{"formula": "titanium boride Ti3B4", "sg": "Immm", "xc": "DFT (r2SCAN)", "ω_p [eV]": 4.04, "√⟨v_F²⟩ [×10⁵ m/s]": 4.50, "resistivity–mean free path product (ρλ) [×10⁻¹⁶ Ω m²]": 14.2, "lowest free-carrier plasma energy [eV]": 3.21, "maximum plasma energy ħω_p [eV]": 5.18, "ρ_0λ along the best axis [×10⁻¹⁶ Ω m²]": 8.61}
{"formula": "rubidium silver mercury bromide RbAgHgBr5", "sg": "C2/c", "xc": "r2SCAN+rVV10", "ω_p [eV]": 1.31, "√⟨v_F²⟩ [×10⁵ m/s]": 3.03, "resistivity–mean free path product (ρλ) [×10⁻¹⁶ Ω m²]": 91.3, "lowest free-carrier plasma energy [eV]": 0.49, "maximum plasma energy ħω_p [eV]": 1.83, "ρ_0λ along the best axis [×10⁻¹⁶ Ω m²]": 49.9}
{"formula": "AuSnS2", "sg": "R-3m", "xc": "r2SCAN+rVV10", "ω_p [eV]": 3.39, "√⟨v_F²⟩ [×10⁵ m/s]": 5.13, "resistivity–mean free path product (ρλ) [×10⁻¹⁶ Ω m²]": 22.5, "lowest free-carrier plasma energy [eV]": 2.81, "maximum plasma energy ħω_p [eV]": 4.33, "ρ_0λ along the best axis [×10⁻¹⁶ Ω m²]": 13.9}
{"formula": "sodium protactinium titanium sulfide Na2PaTi2S6", "sg": "C2/m", "xc": "DFT (r2SCAN)", "ω_p [eV]": 0.48, "√⟨v_F²⟩ [×10⁵ m/s]": 1.02, "resistivity–mean free path product (ρλ) [×10⁻¹⁶ Ω m²]": 228, "lowest free-carrier plasma energy [eV]": 0.03, "maximum plasma energy ħω_p [eV]": 0.61, "ρ_0λ along the best axis [×10⁻¹⁶ Ω m²]": 149}